First-principles data

When Ca3In2P4 (#58) is calculated with SevenNet-0 (machine-learned potential), the formation energy is -0.8 eV per atom.

When TaW3S8 (Pmm2) is calculated with PBE+D3(BJ), the formation energy is -1.0 eV per atom.

We ran rev-vdW-DF2 on InB5N4As2 (Cm) (remark: doubtful: the cell's symmetry or starting geometry may have kept it from a lower structure) and found that its mean distance from the As site to its 3 nearest neighbours is 1.934 Å.

When ordered Ge0.5Si0.5O2 (#119) (lattice parameters set to SnSiO4 values) is calculated with PBEsol, the mean distance to the nearest neighbour is 1.875 Å and the mean distance from the Ge site to its 6 nearest neighbours is 1.965 Å.

We ran revPBE on NiCuAl2 (P4/mmm) (-1% biaxial strain in the (100) plane) and found that its density of states within about 0.2 eV of the Fermi level is 0.226 states/eV per atom and its mean Fermi velocity is 9.260 10⁵ m/s.

When monoclinic WP2 (shear strain of +4.5% between the [010] and [001] directions) is calculated with PBEsol, the density of states within about 0.2 eV of the Fermi level is 0.251 states/eV per atom, the energy relative to the unstrained cell is 7.255 meV/atom and the shear stress is 3.484 GPa.

We ran PBE on ordered K0.75Na0.25CuMoN2 (#119) and found that its computed band gap is 0.0 eV.

We ran PBEsol on gamma-CuTi-type TiAg (under uniaxial strain of +2.25% in the [001] direction) and found that its density of states within about 0.2 eV of the Fermi level is 0.571 states/eV per atom, its mean Fermi velocity is 3.110 10⁵ m/s, its energy relative to the unstrained cell is 2.205 meV/atom and its uniaxial stress, positive in tension is 1.893 GPa.